First-principles data

With rev-vdW-DF2, we obtain for Ta(CH3)Cl2 adsorbate on Al3Ta(110), Al-terminated a longest Ta-Cl bond length in the adsorbate of 2.55 Å.